Simulation summary

Compound & Space group & Case & Theory & Volume per atom [Å³/atom] \\
\hline
orthorhombic N5 Ta1 W4 & Amm2, no. 38 & - & r2SCAN+SOC & 10.3 \\
cubic Co4 Ir1 Nb1 & F-43m, no. 216 & - & HSEsol & 12.3 \\
monoclinic ordered Cs0.4Na0.6H & C2/m, no. 12 & - & r2SCAN+SOC & 20.6 \\
GaSnSb & P-3m1 & +1.5% uniaxial strain along [1-100] & OFR2 & 30.8 \\
tetragonal Cd1 P1 Pt5 & P4/mmm, no. 123 & - & r2SCAN+SOC & 15.7 \\
cubic Na2 Rh1 & Fm-3m, no. 225 & - & hybrid DFT (HSE06) & 28.8 \\
TiMo2N & P4/nmm & - & PET-OMAD-S (machine-learned potential) & 12.5 \\
hexagonal P2 Ru1 Sc6 & P-62m, no. 189 & - & DFT (r2SCAN) & 19.2 \\